Calculated properties

β-indium sulfide, N-on-S substitution, Wyckoff site 16h, x = 0, y = 0.01, z = 0.75
functional: r2SCAN with HSE06 band edges
unpaired electron count at charge +3: 0.00
unpaired electron count at charge +2: 1
unpaired electron count at charge +1: 0.00
unpaired electron count at charge -1: 0.00